First-principles data

compound & symmetry & functional & result \\
\hline
Ba8RhAs3Br4 & R-3m & r2SCAN+rVV10 & mean Bader basin volume (Ba) 30.1 Å³; mean Bader basin volume (Rh) 40.6 Å³; mean Bader basin volume (As) 45.7 Å³; mean Bader basin volume (Br) 43.8 Å³ \\
ZnInSn intermetallic & P$\bar{1}$ & r2SCAN meta-GGA & mean Bader basin volume (Zn) 17.1 Å³; mean Bader basin volume (In) 24.8 Å³; mean Bader basin volume (Sn) 27.3 Å³ \\
rubidium zinc indium bromide (RbZn$_{2}$InBr$_{6}$) & C2/c & r2SCAN+rVV10 & mean Bader basin volume (Rb) 28.1 Å³; mean Bader basin volume (Zn) 13.7 Å³; mean Bader basin volume (In) 34.2 Å³; mean Bader basin volume (Br) 38.5 Å³ \\
GaSbO$_{3}$ & Pcca & r2SCAN meta-GGA & mean Bader basin volume (Ga) 8.4 Å³; mean Bader basin volume (Sb) 17.5 Å³; mean Bader basin volume (O) 13.7 Å³ \\